formula & symmetry & case & functional & remark & overall ΔE per removed atom [eV] \\
\hline
HfF4(100) + 1 HfF4 unit & - & reaction Hf* + 4 F* + 2 HCl(g) → HfF2Cl2(g) + 2 HF(g) at the added Hf atom (originally bonded to 6 F), 1.52 nm² surface cell & ωB97M-V//r2SCAN+rVV10 & r2SCAN+rVV10 missed its lab check on which materials etch & 2.53 \\
bulk LaF3 & P-3c1 & etch reaction LaF3(s) + 2 THF(g) → LaF3(THF)2(g) & ωB97M-V//r2SCAN+rVV10 & only r2SCAN+rVV10 has a lab check's verdict & 2.76 \\
F-terminated α-Al2O3(0001) (15.3 F/nm²) & - & reaction Al* + 3 F* + 2 H(Me2amd)(g) → Al vacancy + AlF(Me2amd)2(g) + 2 HF(g) (Me2amd = N,N'-dimethylacetamidinate) at a top Al atom (originally bonded to 3 O and 3 F), 1.37 nm² surface cell & ωB97M-V//r2SCAN+rVV10 & r2SCAN+rVV10 missed its lab check on which materials etch & 4.89 \\
F-terminated β-Ga2O3(010) (11.6 F/nm²) & - & reaction Ga* + 3 F* + 3 SiI4(g) → Ga vacancy + GaI3(g) + 3 SiFI3(g) at a top Ga atom (originally bonded to 3 F and 2 O), 1.37 nm² surface cell & HSE06-D3(BJ)//r2SCAN+rVV10 & r2SCAN+rVV10 missed its lab check on which materials etch; the surface is metastable, as it has a lower form & 1.18 \\
fluorinated rutile SnO2(110) (9.3 F/nm²) & - & reaction Sn* + 4 F* + Al(CH3)3(g) → Sn vacancy + SnF3(CH3)(g) + AlF(CH3)2(g) at a top Sn atom (originally bonded to 5 O and 1 F), 1.29 nm² surface cell & r2SCAN+rVV10 & this method missed its lab check on which materials etch; sensitive to the slab's thickness & 4.10 \\
bulk ScF3 & Pm-3m & etch reaction ScF3(s) + 2 H(Me2amd)(g) → ScF(Me2amd)2(g) + 2 HF(g) (Me2amd = N,N'-dimethylacetamidinate) & ωB97M-V//r2SCAN+rVV10 & only r2SCAN+rVV10 has a lab check's verdict & 4.15 \\
(100) LiF & - & reaction Li* + F* + 2 CO(g) → Li vacancy + LiF(CO)2(g) at a top Li atom (originally bonded to 5 F), 1.18 nm² surface cell & rev-vdW-DF2//r2SCAN+rVV10 & not checked against measurements & 3.09 \\
(10-14) MgCl2 & - & reaction Mg* + 2 Cl* + HBr(g) → Mg vacancy + MgClBr(g) + HCl(g) at a top Mg atom (originally bonded to 5 Cl), 1.56 nm² surface cell & ωB97M-V//r2SCAN+rVV10 & r2SCAN+rVV10 missed its lab check on which materials etch & 3.30 \\
NiCl2(10-14) with one added NiCl2 unit & - & reaction Ni* + 2 Cl* + Hacac(g) → NiCl(acac)(g) + HCl(g) at the added Ni atom (originally bonded to 4 Cl), 1.44 nm² cell & r2SCAN+rVV10 & this method missed its lab check on which materials etch & 1.15 \\
bulk InF3 & R-3c & etch reaction InF3(s) + 3 HCOOH(g) → In(HCOO)3(g) + 3 HF(g) & HSE06-D3(BJ)//r2SCAN+rVV10 & only r2SCAN+rVV10 has a lab check's verdict & 1.94 \\
bulk YF3 crystal & Pnma & etch reaction YF3(s) + 3 HNMe2(g) → Y(NMe2)3(g) + 3 HF(g) & ωB97M-V//r2SCAN+rVV10 & only r2SCAN+rVV10 has a lab check's verdict & 9.25 \\
fluorinated ZnO(10-10) in the wurtzite structure, 11.9×10¹⁴ F/cm² & - & reaction Zn* + 2 F* + 2 SiI4(g) → Zn vacancy + ZnI2(g) + 2 SiFI3(g) at a top Zn atom (originally bonded to 4 F and 1 O), 1.34 nm² surface cell & rev-vdW-DF2//r2SCAN+rVV10 & r2SCAN+rVV10 missed its lab check on which materials etch; the surface is metastable, as it has a lower form & -0.49 \\